| Crystal | Space group | Theory | Bulk over shear modulus | Longitudinal sound speed [km/s] | Transverse sound speed [km/s] | Mean sound speed [km/s] | Debye temperature [K] | Minimum lattice thermal conductivity [W/(m K)] |
|---|---|---|---|---|---|---|---|---|
| B6Cs2H6 | #225 | r²SCAN | 2.70 | 2.85 | 1.42 | 1.59 | 189 | 0.50 |